First-principles data

Within DFT (LDA), FeIrZn4 (C2/m) is found to have an electronic density of states near the Fermi level (within about 0.4 eV) of 0.585 states/eV per atom and a largest single-site spin moment (m_max) of 2.442 Bohr magnetons.
Within DFT-r2SCAN, C3GeSi10 (R3m) is found to have an electronic density of states near the Fermi level (within about 0.4 eV) of 0.118 states/eV per atom.
Within DFT-r2SCAN, Ti2CrTe4 (C2/m, #12) (FM configuration) is found to have an electronic density of states near the Fermi level (within about 0.4 eV) of 0.572 states/eV per atom, a spin polarization around the Fermi energy of -1.79 % and a largest single-site spin moment (m_max) of 3.622 Bohr magnetons.
Hf7TaN4 (P3m1, #156) was studied in AM05, where its electronic density of states near the Fermi level (within about 0.4 eV) equals 0.593 states/eV per atom.
Within DFT-PBEsol, V6ZrHfGe4 (Amm2, #38) (+2.4% isotropic strain within the (001) plane) (remark: doubtful: the average over energy may be far from the value at the Fermi level itself, and can even change the other way) is found to have an electronic density of states near the Fermi level (within about 0.4 eV) of 0.635 states/eV per atom.
CuRh5Os2 (I4/mmm, #139) was studied in DFT-r2SCAN, where its electronic density of states near the Fermi level (within about 0.4 eV) equals 1.223 states/eV per atom.
Sn2CuO3 (P4mm, #99) was studied in r²SCAN+D3(BJ), where its electronic density of states near the Fermi level (within about 0.4 eV) equals 0.240 states/eV per atom.
Within LDA+SOC, ReWNb2Se8 (Pmm2, #25) is found to have an electronic density of states near the Fermi level (within about 0.4 eV) of 0.510 states/eV per atom and a largest single-site spin moment (m_max) of 0.000 Bohr magnetons.
Within r²SCAN+D3(BJ), V2Mo2STe7 (P3m1, #156) is found to have an electronic density of states near the Fermi level (within about 0.4 eV) of 0.315 states/eV per atom, a spin polarization around the Fermi energy of 20.01 % and a largest single-site spin moment (m_max) of 1.200 Bohr magnetons.
Within r²SCAN+D3(BJ), TaHf3S2Te5Se (Pm, #6) (-3% isotropic strain within the (010) plane) is found to have an electronic density of states near the Fermi level (within about 0.4 eV) of 0.355 states/eV per atom, a strain energy of 11.84 meV per atom and a direction-averaged in-plane stress σip (positive for tension) of -2.457 GPa.
Within DFT-PBEsol, Al7Cu2Ni3Co2 (Amm2, #38) (-3% isotropic strain within the (010) plane) is found to have an electronic density of states near the Fermi level (within about 0.4 eV) of 0.373 states/eV per atom, a strain energy of 26.00 meV per atom and a direction-averaged in-plane stress σip (positive for tension) of -12.43 GPa.
Pt12Rh2Ir (I4/m, #87) (at 5 gigapascals) was studied in AM05, where its electronic density of states near the Fermi level (within about 0.4 eV) equals 1.516 states/eV per atom.